r²SCAN+U gives SrNi2V2O8 (space group No. 110) (600 K) a cubic-to-harmonic force ratio in percent at classical thermal displacements of 21, a 4ph percentage of the scattering rate of heat-carrying modes of 16 and a wave-like tunneling share of κL in percent of 56.